Computed values

Crystal, Space group, System, Theory, Remark, Result
cubic Cr11Si5, #221, -, r2SCAN+rVV10, doubtful, magnetization M 0.62 μB per atom
monoclinic C6H6INO, #4, at 1.5 GPa, GAM, -, harmonic mean of the directional hole effective masses 1.462 m_0
triclinic Pt14NbTi, #2, -, SevenNet-0 (machine-learned potential), -, lowest optical-branch frequency at the BZ center (negative for an imaginary mode) 44.66 1/cm
rhombohedral CrLaH6, #166, -, DFT-PBEsol, not the ground state, bulk modulus B 59 GPa
orthorhombic Ga2ZnGd9, #65, -, DFT-PBEsol, -, cell volume per atom 26.7 Å^3/atom
rhombohedral Rh4P4Se3S, #146, -, DFT-HSE06, -, calculated min. direct gap 2.243 eV; harmonic mean of the directional hole effective masses 0.335 m_0
cubic BiPbAu, #216, -, TM, doubtful: it includes the strain energy of another functional's geometry, formation energy per atom 0.00 eV/atom
orthorhombic In5CuNi2, #44, at 12 GPa, DFT-r2SCAN, -, density of states N(E) averaged over approximately E_F ± 0.2 eV 0.361 states/eV per atom
BeHgGe2As4, I-42m, -, PET-MAD-S 1.6 (machine-learned potential), -, bulk modulus B 66 GPa
orthorhombic Al2STe2, #44, -, DFT-HSE06, -, calculated band gap 3.29 eV
Ta2TiSi2C5, P3m1, -, DFT (LDA), -, density of states N(E) averaged over approximately E_F ± 0.2 eV 0.342 states/eV per atom
CdHgZn2Te2Se2, P1, -, DFT-PBEsol, -, CBM effective mass 0.04 m_0